Simulation summary

r2SCAN gives a manganese atom occupying an iridium lattice site (Mn<sub>Ir</sub>) in Sr-Ir-Zn compound SrIrZn<sub>2</sub> in R3m (substitution level 1/8) a near-Fermi-level density of states (DOS, window half-width ≈ 0.4 eV) of 0.456 states/eV per atom, an electron spin polarization in an energy window around E<sub>F</sub> of -2.91 %, a net spin magnetic moment per cell of 3.932 Bohr magnetons and a maximum local spin moment of 4.052 Bohr magnetons.
LDA predicts that the (100) face of cesium sodium telluride (CsNaTe) in P4/nmm (film thickness 5.2 Å) (remark: doubtful: it includes the strain energy of another functional's geometry) has a surface formation energy of 0.25 J/m².
PBEsol gives strontium tin selenide (SrSn<sub>2</sub>Se<sub>3</sub>) in Pmc2<sub>1</sub> (remark: doubtful: the gap is so narrow that the bands may be inverted) an average electron effective mass of 0.15 mₑ.
HSE06 gives the (100) surface of Rb2SiH5F in I4mm (8.6 Å film) an ionisation energy of 4.97 eV.
LDA gives the (100) face of plutonium platinum silicide (PuPt<sub>2</sub>Si<sub>2</sub>) in P4/nmm (film thickness 4.2 Å) (remark: not the ground state; doubtful: differences from other cells or methods may come from unequal k-meshes, smearings or other settings) a maximum local spin moment of 4.956 Bohr magnetons.
PET-OMat-S (machine-learned potential) gives a neutral vacancy on the tellurium sublattice (V<sub>Te</sub>) in ordered Cd<sub>0.5</sub>Hg<sub>0.5</sub>Te in P3<sub>1</sub>21 (36-atom simulation cell, with respect to the elemental phases) an E<sub>f</sub> of 0.97 eV.
r2SCAN gives a gallium atom occupying a zinc lattice site (Ga<sub>Zn</sub>) (site 3 of 4) in mercury zinc telluride (Hg<sub>3</sub>Zn<sub>4</sub>Te<sub>7</sub>) in Cm (12.5% Ga substitution) a lattice parameter a of 19.57 Å, a b-axis length of 4.476 Å, a lattice parameter c of 10.96 Å, an avg. dopant–NN distance (4 neighbors) of 2.738 Å and a relative change in volume per atom of 1.377 %.
PBEsol gives a neutral vacancy on the niobium sublattice (V<sub>Nb</sub>) in magnesium aluminum niobium oxide (Mg<sub>4</sub>AlNbO<sub>8</sub>) in F-43m (56-atom simulation cell, with respect to the elemental phases) an E<sub>f</sub> of 18.13 eV.